Calculated properties

- BaTaO3 in Pm-3m: GGA-PBEsol phonon-limited resistivity at 300 K 8.7 μΩ cm
- CsCu4S3 in P4/mmm: r²SCAN phonon-limited resistivity at 300 K 100.5 μΩ cm
- RbSrAu2Sb2 in P-3m1: GGA-PBEsol phonon-limited resistivity at 300 K 21.4 μΩ cm
- NbZn2Ga in P42/mmc: r²SCAN phonon-limited resistivity at 300 K 7.0 μΩ cm